Calculated properties

HSE06+D3 gives trigonal SbSeCl [P3m1] an a of 3.976 angstrom, a unit-cell edge length c of 6.254 angstrom, a calculated density of 4.580 g/cm^3, an average nearest-neighbor distance ⟨dNN⟩ of 2.791 angstrom and a mean interatomic distance between chlorine and its 3 nearest neighbouring atoms of 2.859 angstrom.
DFT (r2SCAN) predicts that CdMg3ZnS2Te3 [Cm] (-0.8% biaxial strain in the (001) plane) has an a of 14.26 angstrom, a lattice constant b of 4.279 angstrom, a unit-cell edge length c of 10.60 angstrom, a calculated density of 4.112 g/cm^3, an average nearest-neighbor distance ⟨dNN⟩ of 2.524 angstrom and a minimum first-shell distance around Te of 2.648 angstrom.
r2SCAN+D3(BJ) gives rhombohedral ZnSb2Te [R3m] an a of 4.240 angstrom, a unit-cell edge length c of 23.89 angstrom, a calculated density of 5.847 g/cm^3 and an average nearest-neighbor distance ⟨dNN⟩ of 2.698 angstrom.
DFT (r2SCAN) gives CdZn5O6 [Pmm2] an a of 3.265 angstrom, a lattice constant b of 9.903 angstrom, a unit-cell edge length c of 4.613 angstrom, a calculated density of 5.960 g/cm^3 and an average nearest-neighbor distance ⟨dNN⟩ of 1.986 angstrom.
DFT (r2SCAN) predicts that monoclinic Sc2InAlN4 [Pm] has an a of 5.244 angstrom, a lattice constant b of 3.435 angstrom, a unit-cell edge length c of 6.016 angstrom, a calculated density of 4.409 g/cm^3, an average nearest-neighbor distance ⟨dNN⟩ of 2.002 angstrom and an angle β between the conventional lattice vectors a and c of 90.15 °.
DFT (r2SCAN) predicts that orthorhombic B4PAsSb2 [Pmm2] (at 12 gigapascals) has an a of 3.406 angstrom, a lattice constant b of 3.410 angstrom, a unit-cell edge length c of 9.709 angstrom, a calculated density of 5.782 g/cm^3, an average nearest-neighbor distance ⟨dNN⟩ of 2.066 angstrom and a minimum first-shell distance around P of 1.985 angstrom.
DFT (r2SCAN) predicts that L12 VNi3 has an a of 3.530 angstrom, a calculated density of 8.570 g/cm^3, an average nearest-neighbor distance ⟨dNN⟩ of 2.496 angstrom and a mean interatomic distance between nickel and its 12 nearest neighbouring atoms of 2.496 angstrom.
DFT (r2SCAN) predicts that orthorhombic Ba4Pd4Te3Se [Imm2] has an a of 4.679 angstrom, a lattice constant b of 18.02 angstrom, a unit-cell edge length c of 8.109 angstrom, a calculated density of 6.978 g/cm^3, an average nearest-neighbor distance ⟨dNN⟩ of 2.932 angstrom and a minimum first-shell distance around Te of 2.703 angstrom.